Calculated properties

HgZn₇S₄Se₄ [P3m1, #156] by DFT-r2SCAN → hole effective mass (harmonic mean over directions) 0.402 m₀
In₂Al₂NAs₃ [Cm, #8] by DFT-PBEsol → formation energy -0.21 eV per atom
SnC [P63mc] by DFT (LDA) → cell volume per atom 15.4 Å3/atom
CaPtAu₂ [P4/mmm, #123] by DFT-PBEsol → direction-averaged ρλ 25.24 10⁻¹⁶ Ω m², ρλ figure of merit for basal-plane transport 22.68 10⁻¹⁶ Ω m², (ρλ)_c 32.59 10⁻¹⁶ Ω m², Poisson's ratio (Hill) 0.341, longitudinal acoustic velocity (polycrystalline average) 3.593 km s⁻¹, isotropic aggregate VS 1.766 km s⁻¹
RbPbTlBr6 [P312] by DFT-PBEsol → cell volume per atom 39.5 Å3/atom
AuIn2 [I4/mcm] by DFT-r2SCAN → (ρλ)_c 12.93 10⁻¹⁶ Ω m²
Ba2Rh4Ge2AsP [Amm2] by SOGGA → formation energy -0.86 eV per atom
K₂CaPbO₄ [P2/m, #10] by SevenNet-l3i5 (machine-learned potential) → lowest optical phonon frequency at Γ (imaginary shown as negative) 82.23 cm-1
NbSn₂PtSe₈ [P2/m, #10] by rVV10 → incompressibility 37 GPa
MnZn₂CoSe₄ [P-42m, #111], -0.75% uniaxial strain along [001] by TM (remark: doubtful: the gap is so narrow that the bands may be crossed or inverted) → calculated band-gap energy 0.10 eV
bismuthinite (Bi₂S₃), -2.4% uniaxial strain along [001] by PET-OMat-S+D3(BJ) (machine-learned potential) (remark: without LO-TO splitting) → highest Γ-point phonon frequency 296 cm-1
Ti₂AlCu [P4/mmm, #123] by RPA@r2SCAN → formation energy -0.22 eV per atom